Simulation summary

Within r2SCAN+rVV10, TlInO2 in R32 is found to have a volume per atom of 18 Å³/atom. Within HSE, Cu2ZnSnTe3Se in Cm is found to have a calculated minimum direct band gap of 0.54 eV and a calculated energy gap including spin-orbit interaction of 0.25 eV.